{"formula": "Ni3PtFe2Mn2", "sg": "#12", "xc": "WC", "density of states within about 0.4 eV of the Fermi level [states/eV per atom]": 0.917, "largest spin moment on one atom [μB]": 2.938}